Calculated properties

The mean line of the regular Se atoms inside the monolayer WSe2 in a stack of h-BN on monolayer WSe2 was studied in HSE06 ΔSCF on HSE06+D3(BJ) geometries (remark: one small model of the interface), where its difference of the Se 3d binding energy from that of gaseous H2Se (the solid's counted from the valence band maximum of monolayer WSe2, and the gas's from the vacuum level) equals -8.40 eV.